First-principles data

According to MACE-MPA-0 (machine-learned potential), Ti4InGa [C2/m] has a bulk modulus B of 117 GPa.